Formula & Space group & Theory & Remark & Result \\
\hline
Tl$_{3}$Mg$_{2}$MnCl$_{9}$ & P$\bar{3}$m1, trigonal & r²SCAN+U+rVV10 & - & theoretical least direct gap 4.24 eV; theoretical band gap with spin-orbit coupling 3.87 eV \\
TlBi$_{3}$O$_{4}$Br$_{2}$ & Amm2, orthorhombic & HSE06 & - & theoretical least direct gap 2.91 eV; theoretical band gap with spin-orbit coupling 2.03 eV; theoretical least direct gap with spin-orbit coupling 2.60 eV \\
CaMnOSe & Pca2$_{1}$, orthorhombic & HSE06 & - & theoretical least direct gap 3.22 eV \\
HoErO$_{2}$(CN$_{2}$) & P3m1, trigonal & HSE06 & 4f levels left out & theoretical least direct gap 5.22 eV \\